Calculated properties

According to DFT (PBE), CdPb2SeTe2 (space group P3m1) has a directionally averaged hole effective mass (harmonic mean) of 0.573 m0. At the DFT (PBE) level, Ge3Sc2Se3Te3 (space group C2/m) (under 0.5 GPa) (remark: doubtful: the gap is so narrow that the bands may be inverted) shows a directionally averaged hole effective mass (harmonic mean) of 0.350 m0. At the r2SCAN meta-GGA level, Si3GeO8 (space group Pmmm) (under uniaxial strain of +1% in the [100] direction) shows a directionally averaged hole effective mass (harmonic mean) of 1.253 m0, an E_strained − E_unstrained of 1.376 meV/atom and a tension-positive uniaxial stress of 5.733 GPa. At the rVV10 level, AlB3As4 (space group Amm2) (remark: doubtful) shows a directionally averaged hole effective mass (harmonic mean) of 0.633 m0. According to r2SCAN meta-GGA, monoclinic magnesium tungsten oxide ((100) plane strained biaxially by -0.8%) (remark: doubtful) has a directionally averaged hole effective mass (harmonic mean) of 3.544 m0. According to DFT (PBE), cubic Cs3Sb (space group Fm-3m) has a directionally averaged hole effective mass (harmonic mean) of 0.691 m0. According to revPBE, TiSiO4 (space group Pmma) (remark: doubtful) has a directionally averaged hole effective mass (harmonic mean) of 1.336 m0. At the vdW-DF-cx level, HfTi3N4Cl4 (space group Cmm2) shows a directionally averaged hole effective mass (harmonic mean) of 0.346 m0. At the DFT (PBEsol) level, YInAlGaO6 (space group R3) ((0001) plane strained biaxially by +1%) (remark: doubtful) shows a directionally averaged hole effective mass (harmonic mean) of 2.062 m0. At the DFT (PBE) level, Mg2Zn3O5 (space group R3m) (under 4 GPa) shows a directionally averaged hole effective mass (harmonic mean) of 0.835 m0. According to DFT (PBEsol), a sheet of Ga4TeSeS2 (under an in-plane biaxial strain of +1%) has a directionally averaged hole effective mass (harmonic mean) of 0.203 m0, an E_strained − E_unstrained of 1.477 meV/atom and a mean in-plane stress (σxx + σyy)/2 (negative in compression) of 0.882 N/m. At the DFT (PBEsol) level, KLaSiS4 (space group P21/m) ((001) plane strained biaxially by +1.2%) (remark: doubtful) shows a directionally averaged hole effective mass (harmonic mean) of 0.663 m0. According to rVV10, InGaSSe (space group P-6m2) (remark: doubtful: the gap is so narrow that the bands may be inverted) has a directionally averaged hole effective mass (harmonic mean) of 0.313 m0. At the r2SCAN+rVV10 level, LiSbO2 (space group P3m1) (under 2 GPa) (remark: doubtful: it relaxed to a cell whose proportions differ from the given one's by over 8%) shows a directionally averaged hole effective mass (harmonic mean) of 1.004 m0. According to PW91, In3GaP4 (space group P-43m) has a directionally averaged hole effective mass (harmonic mean) of 0.155 m0. At the DFT (PBE) level, SnCdGe2N4 (space group Cm) (remark: doubtful: the gap is so narrow that the bands may be inverted) shows a directionally averaged hole effective mass (harmonic mean) of 0.814 m0. At the DFT (PBEsol) level, BaSrTi2O6 (space group Cm) (+1.5% shear strain between [100] and [010]) (remark: doubtful) shows a directionally averaged hole effective mass (harmonic mean) of 1.203 m0. According to DFT-LDA, Mg4ZnO5 (space group I4/mmm) has a directionally averaged hole effective mass (harmonic mean) of 0.798 m0. According to optB86b-vdW, YScInN3 (space group I4mm) has a directionally averaged hole effective mass (harmonic mean) of 0.390 m0. According to DFT-LDA, WMo3Te8 (space group Imm2) (+2.4% strain along [010], no Poisson relaxation) (remark: doubtful) has a directionally averaged hole effective mass (harmonic mean) of 0.716 m0. According to rev-vdW-DF2, palladium thiophosphate (space group P-3m1) ((0001) plane strained biaxially by -1%) has a directionally averaged hole effective mass (harmonic mean) of 1.137 m0. According to GFN1-xTB (tight binding), 24R-carborundum (space group R3m) (+1.2% [0001]/[1-100] shear strain) has a directionally averaged hole effective mass (harmonic mean) of 0.925 m0. Measurements on unstrained SiC (6H, P63mc) find a hole mass of 1 m_e (single overall value). According to DFT (PBE), SnGeHf2O8 (space group Cmm2) (under 6 GPa) has a directionally averaged hole effective mass (harmonic mean) of 1.872 m0. According to DFT (PBE), Cd2HgZnS4 (space group P3m1) has a directionally averaged hole effective mass (harmonic mean) of 0.276 m0. At the revPBE level, ZnAl2O4 spinel (space group Fd-3m) (+1.5% biaxial strain in the (001) plane) shows a directionally averaged hole effective mass (harmonic mean) of 0.896 m0, an E_strained − E_unstrained of 3.265 meV/atom and an average of the two in-plane principal stresses (tension taken as positive) of 3.466 GPa. According to r2SCAN meta-GGA, ZrSiC2 (space group R3m) has a directionally averaged hole effective mass (harmonic mean) of 0.819 m0. According to DFT (PBE), Al2TaNbO8 (space group Cm) ((001) plane strained biaxially by -3%) (remark: doubtful) has a directionally averaged hole effective mass (harmonic mean) of 3.008 m0. At the DFT (PBEsol) level, barium yttrium tantalate (space group P4/mmm) (under uniaxial strain of +2% in the [110] direction) (remark: doubtful) shows a directionally averaged hole effective mass (harmonic mean) of 0.698 m0. At the DFT (PBE) level, GaInO3 (space group R3c) ((0001) plane strained biaxially by -1.5%) (remark: doubtful) shows a directionally averaged hole effective mass (harmonic mean) of 1.477 m0. According to r2SCAN meta-GGA, ZnN4H8Br2 (space group C2/m) ((001) plane strained biaxially by +1%) (remark: doubtful) has a directionally averaged hole effective mass (harmonic mean) of 1.388 m0. According to DFT (PBEsol), CuCNO (space group R3m) (remark: doubtful) has a directionally averaged hole effective mass (harmonic mean) of 1.776 m0. At the DFT-LDA level, Cd3SeTe2 (space group Imm2) (+2.4% [010]/[100] shear strain) shows a directionally averaged hole effective mass (harmonic mean) of 0.130 m0, an E_strained − E_unstrained of 0.473 meV/atom and a stress in shear of 0.202 GPa.